Calculated properties

formula, symmetry, functional, result
Al1 Ga1 N2, "Pmn21, #31", PET-OMat-S (machine-learned potential), directionally averaged lattice thermal conductivity κL at 300 K 114.3 W m⁻¹ K⁻¹; lattice thermal conductivity (κxx + κyy + κzz)/3 at 300 K with one isotope per element 120.8 W m⁻¹ K⁻¹
Ba2 Ge3 Pd2 Si3, "C2, #5", HSE06 hybrid DFT, E_form -0.56 eV/atom
SrNbSbO6, Cm, DD-r2SCANH, calculated minimum direct band gap 5.946 eV
Zn7Rh, Fm-3m, GGA-PBEsol, incompressibility 125 GPa